When substitutional Gd on the In site in Al3 In1 P4 (P-43m) (chemically ordered alloy) is calculated with hybrid DFT (HSE06), the nearest-neighbour Gd–P distance, charge state 0 is 2.65 angstrom and the Gd dopant offset from the lattice site at q = 0 is 0.02 angstrom.
We ran r2SCAN molecular dynamics on one impact of a neutral 5 eV F atom on rearranged form of amorphous SiO2 with F (incident along the normal, on a line that passes 0.56 Å from F 1.4 Å below the top and 0.92 Å from Si 2.3 Å below the top, slab at 0 K, depths below the host's highest atom, negative above it) (remark: one trajectory, not a mean; a learned potential made the glass) and found that its E_kin of the slab at 1.3 fs is 0.00 eV, its E_kin of the slab at 10.1 fs is 0.01 eV, its E_kin of the slab at 19 fs is 0.07 eV, its E_kin of the slab at 23.7 fs is 0.74 eV, its E_kin of the slab at 37.5 fs is 3.45 eV and its E_kin of the slab at 58.8 fs is 2.16 eV.